Calculated properties

## beta1-Ni3Si, uniaxially strained by -1.6% along [111]
PBEsol results
a-axis length: 3.452 Å
ρ: 8.242 g/cm3
mean NN distance: 2.425 Å
minimum first-shell distance around Ni: 2.425 Å
maximum distance from Ni to its first-shell neighbors: 2.457 Å
average lateral strain: 0.413 %
measured: unstrained Ni3Si (Pm-3m): density = 7.857 g/cm³ (X-ray); unstrained Ni3Si (L1_2, Pm-3m): a = 3.5 Å